We ran HSE06 hybrid DFT on Cs3CeF6 (Fm-3m) and found that its calculated bandgap energy is 3.00 eV. We ran r2SCAN meta-GGA on KNaPtH6 (P312) and found that its energy above the convex hull is 77 meV atom⁻¹, its cohesive energy is 2.78 eV atom⁻¹, its density is 3.36 g/cm³ and its energy of formation including the spin-orbit interaction is -0.385 eV atom⁻¹.